{"compound": "amorphous In-Ga-Zn-O (In:Ga:Zn = 3:2:1)", "system": "O atom (bonded to 1 In, 1 Ga and 1 Zn; 3.21 Å from the defect) at an O vacancy holding one H (charge -1; as H on metal; the missing O was bonded to 2 In and 1 Zn; nearest metals In at 2.0 Å, Zn at 2.3 Å, In at 2.5 Å, Ga at 2.8 Å and Ga at 3.4 Å)", "method": "r²SCAN", "remark": "such values missed their lab check; a learned potential made the glass; it may ionize in a larger cell; metals trap two of the electrons, and in HSE06 such forms are almost never as stable as charge +1", "¹⁷O quadrupole coupling C_Q (eQV_zz/h) [MHz]": -5.31, "η (EFG)": 0.77}